single W-for-Ni substitution (site depth 4.4 Å) in Ni-terminated δ-Ni2Si(100), axes b < a < c by BEEF-vdW on rescaled rev-vdW-DF2 geometries (remark: the same calculation in rev-vdW-DF2 missed its lab check on pure metals; the clean slab may be magnetic) → ΔE for host + W(s) → host with W replacing one Ni + Ni(s, ferromagnetic) 1.47 eV
one F-for-Si substitution 1.5 Å deep in CoSi2(111) with Si termination by RPBE on rescaled rev-vdW-DF2 geometries (remark: the same calculation in rev-vdW-DF2 missed its lab check on pure metals; the thin clean slab is slightly more stable with its upper planes slid; metastable, as the impurity lies over 1 eV lower away from the site) → reaction energy for substituting F for Si, consuming HF(g) and yielding ½ H2(g) and Si(s) 3.35 eV, segregation energy E_seg with respect to the same type of site at a depth of 6.1 Å (negative if this site is favoured) 0.28 eV
F_Co defect 2.1 Å beneath the Al/Co-terminated (110) surface of CoAl, F relaxes off the site by r²SCAN+rVV10 on rescaled rev-vdW-DF2 geometries (remark: the same calculation in rev-vdW-DF2 missed its lab check on pure metals; the slab may have a lower magnetic state; metastable, as the impurity lies over 1 eV lower away from the site) → E_sub (F from HF(g) − ½ H2(g), Co to FM bulk Co) 2.02 eV, segregation energy E_seg with respect to the same type of site at a depth of 4.1 Å (negative if this site is favoured) -0.58 eV
I_Si defect 4.9 Å beneath the Ni/Si-terminated (111) surface of NiSi, axes b < a < c by RPBE on rescaled rev-vdW-DF2 geometries (remark: the same calculation in rev-vdW-DF2 missed its lab check on pure metals) → reaction energy for substituting I for Si, consuming HI(g) and yielding ½ H2(g) and Si(s) 3.89 eV
Sn in place of one Al atom in the top plane of the Al-terminated Al3Ta(110) surface by BEEF-vdW on rescaled rev-vdW-DF2 geometries (remark: the same calculation in rev-vdW-DF2 missed its lab check on pure metals) → E_f(Sn_Al) with μ_Sn from solid α-Sn and μ_Al from solid Al -0.04 eV, segregation energy E_seg with respect to the same type of site at a depth of 5.3 Å (negative if this site is favoured) -1.27 eV
Ge-doped Mo(100) (one substitutional dopant, site 1.4 Å below the surface) by BEEF-vdW on rescaled rev-vdW-DF2 geometries (remark: the same calculation in rev-vdW-DF2 missed its lab check on pure metals; run without spin, though it may be magnetic) → formation energy of substitutional Ge on the Mo site (referenced to the elemental solids) 0.43 eV, segregation energy E_seg with respect to the same type of site at a depth of 4.6 Å (negative if this site is favoured) -0.01 eV
Pt in place of one Si atom in the top plane of the Si/Ti-terminated C54-TiSi2(131) surface, axes a < b < c by rev-vdW-DF2 (remark: this method missed its lab check on pure metals) → formation energy of substitutional Pt on the Si site (referenced to the elemental solids) 0.03 eV, segregation energy E_seg with respect to the same type of site at a depth of 4.6 Å (negative if this site is favoured) -0.71 eV
N_Si defect 4.2 Å beneath the Si-terminated MnP-type RhSi(011) surface, axes b < a < c, N relaxes off the site by RPBE on rescaled rev-vdW-DF2 geometries (remark: the same calculation in rev-vdW-DF2 missed its lab check on pure metals) → substitutional incorporation energy (N source: gaseous NH3 minus 3/2 H2, Si sink: crystalline Si) 4.92 eV
C-doped Ta(110) (one substitutional dopant, site 2.2 Å below the surface), C relaxes off the site by BEEF-vdW on rescaled rev-vdW-DF2 geometries (remark: the same calculation in rev-vdW-DF2 missed its lab check on pure metals; metastable, as a structure with a displaced host atom lies over 1 eV lower) → ΔE_f(C_Ta) vs. CH4(g) − 2 H2(g) and solid Ta 2.94 eV, segregation energy E_seg with respect to the same type of site at a depth of 4.6 Å (negative if this site is favoured) -0.16 eV
one Ge-for-Si substitution 5.3 Å deep in ZrSi2(021) with Si termination, axes c < a < b by RPBE on rescaled rev-vdW-DF2 geometries (remark: the same calculation in rev-vdW-DF2 missed its lab check on pure metals) → formation energy of substitutional Ge on the Si site (referenced to the elemental solids) 0.12 eV
C-doped Ir(100) (one substitutional dopant, site 3.8 Å below the surface), C relaxes off the site by r²SCAN+rVV10 on rescaled rev-vdW-DF2 geometries (remark: the same calculation in rev-vdW-DF2 missed its lab check on pure metals; the real surface reconstructs, unlike this one) → ΔE_f(C_Ir) vs. CH4(g) − 2 H2(g) and solid Ir 4.61 eV
Ge substituting for one Al atom in the top layer of Al/Ni-terminated NiAl(110) by RPBE on rescaled rev-vdW-DF2 geometries (remark: the same calculation in rev-vdW-DF2 missed its lab check on pure metals) → formation energy of substitutional Ge on the Al site (referenced to the elemental solids) 0.22 eV, segregation energy E_seg with respect to the same type of site at a depth of 4.2 Å (negative if this site is favoured) -0.87 eV
substitutional W on the Si site 2.3 Å below the Mo/Si-terminated (110) surface of tetragonal MoSi2 by BEEF-vdW on rescaled rev-vdW-DF2 geometries (remark: the same calculation in rev-vdW-DF2 missed its lab check on pure metals) → formation energy of substitutional W on the Si site (referenced to the elemental solids) 2.47 eV, segregation energy E_seg with respect to the same type of site at a depth of 4.5 Å (negative if this site is favoured) -0.80 eV
Al atom occupying an Ru site in amorphous Ru50Ta50, mean over sites by RPBE on r²SCAN geometries (remark: not checked against measurements; a learned potential made the glass; only 2 sites gave a value) → substitution energy relative to bulk Al and bulk Ru -0.58 eV
Sb in place of one Si atom 2.1 Å below the Ru/Si-terminated CsCl-type RuSi(110) surface by RPBE on rescaled rev-vdW-DF2 geometries (remark: the same calculation in rev-vdW-DF2 missed its lab check on pure metals) → substitutional incorporation energy (Sb source: gaseous SbH3 minus 3/2 H2, Si sink: crystalline Si) 1.47 eV, segregation energy E_seg with respect to the same type of site at a depth of 4.2 Å (negative if this site is favoured) -0.06 eV
Pt-doped W(100) (one substitutional dopant, site 1.5 Å below the surface) by BEEF-vdW on rescaled rev-vdW-DF2 geometries (remark: the same calculation in rev-vdW-DF2 missed its lab check on pure metals) → formation energy of substitutional Pt on the W site (referenced to the elemental solids) 0.47 eV, segregation energy E_seg with respect to the same type of site at a depth of 4.6 Å (negative if this site is favoured) -0.38 eV
Ru(0001) with one top-layer Ru atom replaced by S by RPBE on rescaled rev-vdW-DF2 geometries (remark: the same calculation in rev-vdW-DF2 missed its lab check on pure metals) → energy to replace one ruthenium atom with sulfur, using gaseous H2S minus H2 as the source and solid ruthenium as the sink -0.12 eV, segregation energy E_seg with respect to the same type of site at a depth of 4.2 Å (negative if this site is favoured) -2.46 eV
substitutional Cl at a lattice site 4.5 Å below the stepped Rh(211) surface by BEEF-vdW on rescaled rev-vdW-DF2 geometries (remark: the same calculation in rev-vdW-DF2 missed its lab check on pure metals) → reaction energy for substituting Cl for Rh, consuming HCl(g) and yielding ½ H2(g) and Rh(s) 3.53 eV
N in place of one Nb atom 0.7 Å below the Si-terminated NbSi2(10-12) surface, N relaxes off the site by rev-vdW-DF2 (remark: this method missed its lab check on pure metals; metastable, as a structure with a displaced host atom lies lower) → substitutional incorporation energy (N source: gaseous NH3 minus 3/2 H2, Nb sink: crystalline Nb) 3.08 eV, segregation energy E_seg with respect to the same type of site at a depth of 4.1 Å (negative if this site is favoured) -1.88 eV
Ge in place of one Ni atom in the top plane of the ferromagnetic Ni(100) surface by BEEF-vdW on rescaled rev-vdW-DF2 geometries (remark: the same calculation in rev-vdW-DF2 missed its lab check on pure metals) → ΔE for host + Ge(s) → host with Ge replacing one Ni + Ni(s, ferromagnetic) -1.51 eV, segregation energy E_seg with respect to the same type of site at a depth of 5.2 Å (negative if this site is favoured) -0.69 eV
Mg in place of one Si atom in the top plane of the Si-terminated IrSi(011) surface, axes b < a < c by RPBE on rescaled rev-vdW-DF2 geometries (remark: the same calculation in rev-vdW-DF2 missed its lab check on pure metals) → formation energy of substitutional Mg on the Si site (referenced to the elemental solids) 0.49 eV
As in place of one Si atom 3.0 Å below the Si-terminated NiSi2(111) surface by BEEF-vdW on rescaled rev-vdW-DF2 geometries (remark: the same calculation in rev-vdW-DF2 missed its lab check on pure metals) → substitutional incorporation energy (As source: gaseous AsH3 minus 3/2 H2, Si sink: crystalline Si) 0.14 eV, segregation energy E_seg with respect to the same type of site at a depth of 4.6 Å (negative if this site is favoured) 0.02 eV
W substituting for one Al atom in the top layer of Al/Rh-terminated RhAl(110) by BEEF-vdW on rescaled rev-vdW-DF2 geometries (remark: the same calculation in rev-vdW-DF2 missed its lab check on pure metals) → formation energy of substitutional W on the Al site (referenced to the elemental solids) 3.11 eV, segregation energy E_seg with respect to the same type of site at a depth of 4.3 Å (negative if this site is favoured) -0.28 eV
F substituting for one Ti atom at a depth of 4.0 Å in Al-terminated Al3Ti(110), F relaxes off the site by RPBE on rescaled rev-vdW-DF2 geometries (remark: the same calculation in rev-vdW-DF2 missed its lab check on pure metals) → reaction energy for substituting F for Ti, consuming HF(g) and yielding ½ H2(g) and Ti(s) 1.95 eV
substitutional In at the Al site 2.7 Å below the Al-terminated γ-TiAl(110) surface, indices of the four-atom cell by BEEF-vdW on rescaled rev-vdW-DF2 geometries (remark: the same calculation in rev-vdW-DF2 missed its lab check on pure metals) → substitutional incorporation energy (In source: gaseous InH3 minus 3/2 H2, Al sink: crystalline Al) -1.23 eV, segregation energy E_seg with respect to the same type of site at a depth of 5.5 Å (negative if this site is favoured) -0.02 eV
Mo_Sc in ScSi(010) (Sc-terminated, top-plane site), axes c < a < b by r²SCAN+rVV10 on rescaled rev-vdW-DF2 geometries (remark: the same calculation in rev-vdW-DF2 missed its lab check on pure metals) → formation energy of substitutional Mo on the Sc site (referenced to the elemental solids) 1.97 eV
single P-for-Al substitution 4.9 Å under the mixed Al–Sc termination of Al3Sc(111) by r²SCAN+rVV10 on rescaled rev-vdW-DF2 geometries (remark: the same calculation in rev-vdW-DF2 missed its lab check on pure metals) → substitutional incorporation energy (P source: gaseous PH3 minus 3/2 H2, Al sink: crystalline Al) -0.13 eV
Ir on W's site in amorphous W4N, mean over sites by RPBE on r²SCAN geometries (remark: not checked against measurements; a learned potential made the glass) → substitution energy relative to bulk Ir and bulk W -0.37 eV